Computed values

At the hybrid DFT (HSE06) level, Pb4SSe2Te (space group R3m, rhombohedral) (R3m atomic arrangement with 30% mixed pairs) shows an energy measured from that of the R3m ordering with an unlike-pair fraction of 20% of 0.047 meV atom⁻¹.